We ran r²SCAN on substitutional Al at the In site with added H near the interface between amorphous Al<sub>2</sub>O<sub>3</sub> and bixbyite In<sub>2</sub>O<sub>3</sub>(001) (6.6 Å inside the bixbyite In<sub>2</sub>O<sub>3</sub> layer, measured from interface 1) (remark: one site in one model; shallow levels aren't counted) and found that its stable charge across the gap of bixbyite In2O3 is 1 e.